DFT results

ScTiN2 [R-3m], single sodium impurity atom; r²SCAN; Sc-site substitutional solution enthalpy of Na -0.04 eV; solution energy of Na on the Sc site at saturation 0.16 eV; ΔV per Na-for-Sc substitution 0.4 Å3